First-principles data

HSE gives the (100) surface of CaScPt2Al (I-4m2) (6.2 Å film) an electron work function of 3.51 eV.
HSEsol gives the (100) surface of SrPtGa3 (Cmcm) (12.6 Å film) an electron work function of 3.93 eV.
r²SCAN predicts that the (100) surface of PtGeTe (Pca21) (12.5 Å film) has an electron work function of 4.79 eV.
EV93 gives Zr4ZnGaC2(11-20) surface (#187) (6.6 Å thin film) an electron work function of 2.58 eV.
r²SCAN+SOC predicts that Ta8Nb(110) surface (#139) (13.9 Å thin film) has an electron work function of 4.83 eV.
HSE gives ScIrCoIn(110) surface (#216) (6.7 Å thin film) an electron work function of 4.04 eV.
HSE03 predicts that MgZr3Rh4(11-20) surface (#166) (11.4 Å thin film) has an electron work function of 4.12 eV.
r²SCAN+rVV10 predicts that PtNi2CuAl4(110) surface (#99) (8.2 Å thin film) has an electron work function of 4.84 eV.